Simulation summary

DFT (PBEsol) predicts that orthorhombic Sr2FeO3 (001) (space group Immm) (film thickness 12.4 Å) has a magnetic moment per atom of 0.44 Bohr magnetons per atom.

DFT-LDA gives a V_{S}^0 center (site 1 of 6) in rhombohedral Cd2Zn5S6Se (space group R3m) (pure-element reservoirs, 42-atom supercell) (remark: doubtful: it includes the strain energy of another functional's geometry) a ΔE_f of 5.09 eV.

DFT (PBEsol) gives As substituting for Pd in MoSi2-type Ti2Pd (space group I4/mmm) (1 in 9) a substitution energy of -0.34 eV.

hybrid DFT (HSE06) predicts that a V_{Pd}^0 center (5-fold site) in tetragonal La2Pd3InSn4 (space group P-4m2) (calculated in a cell of 30 atoms) has an average DOS within approximately ±0.4 eV of the Fermi level of 0.362 states/eV per atom.